{"compound": "silica", "space_group": "C2/c", "system": "-3% uniaxial strain parallel to [010]", "method": "DFT (PBEsol)", "remark": "doubtful", "reciprocal of the direction-averaged inverse hole effective mass [m_e]": 3.102}
{"compound": "lead hafnium titanium oxide Pb2HfTiO6", "space_group": "P4mm", "method": "DFT (PBE)", "reciprocal of the direction-averaged inverse hole effective mass [m_e]": 0.540}
{"compound": "scandium indium aluminum nitride Sc2InAlN4", "space_group": "R3m", "system": "R3m configuration, 30% heteroatomic pairs", "method": "DFT (r2SCAN)", "reciprocal of the direction-averaged inverse hole effective mass [m_e]": 0.656}
{"compound": "PbZnTiO4", "space_group": "I4mm", "method": "SCAN", "reciprocal of the direction-averaged inverse hole effective mass [m_e]": 1.004}
{"compound": "MgTiO3", "space_group": "R-3c", "method": "DFT (PBEsol)", "reciprocal of the direction-averaged inverse hole effective mass [m_e]": 0.637}
{"compound": "Mg2TiSiO6", "space_group": "R3", "system": "+1.6% biaxial strain in the (10-10) plane", "method": "DFT (LDA)", "reciprocal of the direction-averaged inverse hole effective mass [m_e]": 1.676}
{"compound": "ordered W0.5Mo0.5O3", "space_group": "P2_1", "system": "+1% uniaxial strain parallel to [100]", "method": "DFT (PBEsol)", "remark": "doubtful", "reciprocal of the direction-averaged inverse hole effective mass [m_e]": 1.881}
{"compound": "Na2Ge2Cl3Br3", "space_group": "P-4m2", "method": "DFT (PBE)", "remark": "doubtful: the gap is so narrow that the bands may be inverted", "reciprocal of the direction-averaged inverse hole effective mass [m_e]": 0.028}
{"compound": "Sr2HfTiO6", "space_group": "Pmm2", "system": "+3% biaxial strain in the (010) plane", "method": "DFT (PBE)", "remark": "doubtful", "reciprocal of the direction-averaged inverse hole effective mass [m_e]": 1.400}
{"compound": "Ca2H3PO6", "space_group": "P-62m", "system": "+1.2% uniaxial strain parallel to [0001]", "method": "DFT (LDA)", "reciprocal of the direction-averaged inverse hole effective mass [m_e]": 1.247, "strain energy [meV atom⁻¹]": 0.488, "uniaxial stress (tension positive) [GPa]": 1.335}
{"compound": "tantalum pentoxide", "space_group": "Pmm2", "system": "+1.6% (001) biaxial strain", "method": "DFT (PBE)", "reciprocal of the direction-averaged inverse hole effective mass [m_e]": 1.808}
{"compound": "Na3BN2", "space_group": "P2_1/c", "system": "-1.6% (100) biaxial strain", "method": "rev-vdW-DF2", "reciprocal of the direction-averaged inverse hole effective mass [m_e]": 2.849}
{"compound": "yttrium gallium aluminum nitride YGaAlN3", "space_group": "P2_1", "system": "ε = +2.4% along [010], all other strain components zero", "method": "DFT (PBE)", "reciprocal of the direction-averaged inverse hole effective mass [m_e]": 1.348, "strain energy [meV atom⁻¹]": 5.249, "uniaxial stress (tension positive) [GPa]": 5.425}
{"compound": "Zn3GeO4", "space_group": "Cm", "method": "rev-vdW-DF2", "remark": "doubtful: it relaxed to a cell whose proportions differ from the given one's by over 8%", "reciprocal of the direction-averaged inverse hole effective mass [m_e]": 5.128}
{"compound": "yttrium scandium gallium nitride YScGaN3", "space_group": "C2/m", "method": "MS2", "reciprocal of the direction-averaged inverse hole effective mass [m_e]": 0.451}
{"compound": "barium titanium tin oxide Ba2TiSnO6", "space_group": "Fm-3m", "method": "DFT (PBE)", "remark": "doubtful", "reciprocal of the direction-averaged inverse hole effective mass [m_e]": 1.068}
{"compound": "pyrochlore yttrium hafnate", "space_group": "Fd-3m", "system": "ε = +1% along [110], all other strain components zero", "method": "DFT (PBE)", "remark": "doubtful: the differences between the cells may be largely numerical noise or rounding", "reciprocal of the direction-averaged inverse hole effective mass [m_e]": 0.774}
{"compound": "ordered Cd0.5Zn0.5Te", "space_group": "P-3m1", "method": "r²SCAN+rVV10", "reciprocal of the direction-averaged inverse hole effective mass [m_e]": 0.348}
{"compound": "Sn2AsBr", "space_group": "Pmn2_1", "system": "(010) in-plane biaxial strain of +2%, no out-of-plane cell relaxation", "method": "DFT (LDA)", "reciprocal of the direction-averaged inverse hole effective mass [m_e]": 0.380}
{"compound": "lithium metatitanate", "space_group": "C2/c", "system": "with the lattice vectors of Li2ZrO3", "method": "DFT (PBE)", "remark": "doubtful", "reciprocal of the direction-averaged inverse hole effective mass [m_e]": 1.239}
{"compound": "MoSeTe", "system": "freestanding sheet", "method": "DFT (PBEsol)", "reciprocal of the direction-averaged inverse hole effective mass [m_e]": 0.815}
{"compound": "CaSnTi2O6", "space_group": "Pmm2", "method": "DFT (PBEsol)", "reciprocal of the direction-averaged inverse hole effective mass [m_e]": 1.171}
{"compound": "Mo4Se4TeS3", "space_group": "Cm", "method": "r²SCAN+D3(BJ)-ATM", "reciprocal of the direction-averaged inverse hole effective mass [m_e]": 0.923}
{"compound": "sodium indium telluride NaInTe2", "space_group": "I4/mcm", "system": "external pressure of 2 GPa", "method": "DFT (r2SCAN)", "reciprocal of the direction-averaged inverse hole effective mass [m_e]": 0.484}
{"compound": "YAlPAs", "space_group": "R3m", "method": "DFT (LDA)", "remark": "doubtful", "reciprocal of the direction-averaged inverse hole effective mass [m_e]": 1.275}
{"compound": "potassium bismuth oxide KBiO2", "space_group": "R-3m", "system": "external pressure of 7.5 GPa", "method": "PBE+D3", "remark": "doubtful", "reciprocal of the direction-averaged inverse hole effective mass [m_e]": 2.198}
{"compound": "B6N5P", "space_group": "R32", "system": "at 4 GPa", "method": "rev-vdW-DF2", "reciprocal of the direction-averaged inverse hole effective mass [m_e]": 0.447}
{"compound": "yttrium gallium nitride YGa2N3", "space_group": "P-3m1", "method": "DFT (PBE)", "reciprocal of the direction-averaged inverse hole effective mass [m_e]": 0.685, "isotropic shear modulus μ (Hill approximation) [GPa]": 73.03, "Hill-averaged Young's modulus [GPa]": 192.5, "C11 [GPa]": 322.3, "C12 [GPa]": 123.8}
{"compound": "Ga3PAs2", "space_group": "P6_3mc", "system": "-0.8% (10-10) biaxial strain", "method": "DFT (PBEsol)", "reciprocal of the direction-averaged inverse hole effective mass [m_e]": 0.143, "strain energy [meV atom⁻¹]": 1.693, "average in-plane normal stress (+ tensile, − compressive) [GPa]": -1.354}
{"compound": "lead bismuth titanium oxide PbBi2TiO6", "space_group": "R3", "system": "+2% (0001) biaxial strain", "method": "DFT (PBEsol)", "remark": "doubtful", "reciprocal of the direction-averaged inverse hole effective mass [m_e]": 0.886}
{"compound": "sodium lanthanum yttrium oxide Na2LaYO4", "space_group": "C2/m", "method": "DFT (PBE)", "reciprocal of the direction-averaged inverse hole effective mass [m_e]": 1.512}
{"compound": "lithium zinc tin selenide Li2ZnSnSe4", "space_group": "I-4", "system": "-1% (001) biaxial strain", "method": "DFT (PBEsol)", "reciprocal of the direction-averaged inverse hole effective mass [m_e]": 0.406}